First-principles data

Mg2SeS (R-3m), (10-17) facet, top layer half a layer of S, then Mg, from the bulk band edges; HSE06 hybrid DFT; VBM depth below vacuum 6.0 eV
Tb3CuSiSe7 (P63), missing silicon atom; r2SCAN with HSE06 band edges (remark: further charges may be stable); zero-phonon transition energy for hole capture by the q = -4 defect 1.37 eV; lattice relaxation energy for hole capture by the -4 charge state 0.14 eV; average vibrational quantum for hole capture by a center of charge -4 14 meV; lower-bound Huang-Rhys factor for capture of a hole by the defect with charge -4 9.9; classical activation energy for non-radiative capture of a hole by the defect with charge -4 2.71 eV; Eem (radiative h⁺ capture, initial charge -4) 1.23 eV